Simulation summary

HSE06 predicts that a copper-on-tantalum antisite defect in Cu3TaTe4 (space group P-43m, #215) has a transition level above valence band (0/-1) of 0.57 eV, a transition level below conduction band (0/-1) of 1.14 eV, a transition level above valence band (-1/-2) of 1.10 eV, a transition level below conduction band (-1/-2) of 0.62 eV, a transition level above valence band (-2/-3) of 1.69 eV and a transition level below conduction band (-2/-3) of 0.02 eV.
r2SCAN with HSE06 band edges predicts that a zinc-on-germanium antisite defect in Ag2ZnGeSe4 (space group I-4, #82) (remark: further charges may be stable) has a unpaired electrons (charge 0) of 2, a unpaired electrons (charge -1) of 1 and a unpaired electrons (charge -2) of 0.00.
HSE06 gives an oxygen vacancy in B-Ta2O5 (on the 8f position with (x, y, z) = (0.11, 0.45, 0.97)) (remark: further charges may be stable) an emission width at 300 K (hole capture at charge +1) of 0.68 eV.
r2SCAN gives the (001) facet of Er3CoSi3 (space group C2/m, #12) (terminated by Er over Si) a work function of 3.12 eV.